GGA-PBE run on RbNiCl3 (space group P63/mmc, hexagonal), neutral nickel self-interstitial (Ni_i), 30-atom cell finished: total magnetization of the cell = 12 μB, largest local spin magnetic moment μ_spin = 1.442 μB
r2SCAN meta-GGA run on Na2H6SeSO10 (space group P1, triclinic), substitutional lead impurity at the sodium site (PbNa) (site 1 of 2), 1 in 4 finished: total magnetization of the cell = 1 μB, largest local spin magnetic moment μ_spin = 0.238 μB